First-principles data

compound; case; theory; remark; desorption energy of the etch product [eV]
α-AlF3(01-12) at the pentacoordinated surface site; reaction Al(acac)3* → Al vacancy + Al(acac)3(g) at a top Al atom (originally bonded to 5 F), in-plane supercell area: 1.92 nm2; RPBE//r²SCAN+rVV10; "not checked against measurements; a state may be metastable"; -0.28
am-HfO2 with 6.7 F per nm² of surface; reaction Hf(Me2amd)2* + 2 F* → Hf vacancy + HfF2(Me2amd)2(g) (Me2amd = N,N'-dimethylacetamidinate) at a top Hf atom (originally bonded to 5 F and 1 O), in-plane supercell area: 1.19 nm2; ωB97M-V//r²SCAN+rVV10; "not checked against measurements; a state may be metastable; crowded by its periodic images; one patch of a glass that a learned potential made; the surface is metastable, as it has a lower form"; 4.85
(0001) surface of fluorinated α-Al2O3, 15.3 F atoms/nm²; reaction Al(OCH3)* + 2 F* → Al vacancy + AlF2(OCH3)(g) at a top Al atom (originally bonded to 3 O and 3 F), in-plane supercell area: 1.37 nm2; rev-vdW-DF2//r²SCAN+rVV10; not checked against measurements; 4.34